Computed values

At the HSE06 level, the (11-20) surface of Ti2CuAl4 (R3m) (5.6 Å film) shows a theoretical band gap E$_g$ of 0.00 eV.
According to LDA, the (100) surface of magnesium gold gallium selenide (Mg$_2$AuGaSe$_4$) (I$\bar{4}$2m) (11.9 Å film) has a theoretical band gap E$_g$ of 1.08 eV.
At the HISS level, the (001) surface of zirconium platinum silicide (ZrPtSi$_2$) (Cmcm) (9.8 Å film) shows a theoretical band gap E$_g$ of 0.00 eV.
At the PBEsol+SOC level, rhombohedral lanthanum oxide fluoride (R$\bar{3}$m) shows a theoretical band gap E$_g$ of 4.23 eV.
At the r²SCAN0 level, Ir$_4$SbAs$_3$Te$_4$ (P1) shows a theoretical band gap E$_g$ of 2.22 eV.
At the HSE06 level, a Bi$_3$SbTe$_2$(010) slab (C2/c) (13.9 Å film) shows a theoretical band gap E$_g$ of 0.00 eV.
According to r2SCAN, the (110) surface of La$_4$RuAu intermetallic (C2/c) (13.9 Å film) has a theoretical band gap E$_g$ of 0.00 eV.
According to HSE06, the (010) surface of YHf5N6 (C2/m) (14.5 Å film) has a theoretical band gap E$_g$ of 0.00 eV.
At the HISS level, the (010) surface of iridium monosilicide (IrSi) (P2$_1$/c) (15.9 Å film) shows a theoretical band gap E$_g$ of 0.00 eV.
At the HSEsol level, rubidium sodium bismuth arsenide (Rb$_8$Na$_4$BiAs$_3$) (Imm2) shows a theoretical band gap E$_g$ of 0.47 eV.
According to MS1, La$_2$AuP$_2$O (C2/m) has a theoretical band gap E$_g$ of 0.00 eV.
At the WC level, SrMg$_2$AsP (Cmmm) shows a theoretical band gap E$_g$ of 0.50 eV.
According to r2SCAN, the (110) surface of strontium indium germanide (Sr$_3$In$_4$Ge$_2$) (C2/m) (17.2 Å film) has a theoretical band gap E$_g$ of 0.00 eV.
At the HSE06 level, a (001) film of MnGaSn (about 12 Å thick, with In for the outermost Sn) shows a theoretical band gap E$_g$ of 0.00 eV.
According to HISS, SrAuAg intermetallic (Pnma) has a theoretical band gap E$_g$ of 0.00 eV.
At the HSE12s level, CrMnSb$_2$O$_8$ (Cmmm) (remark: not the ground state) shows a theoretical band gap E$_g$ of 2.94 eV.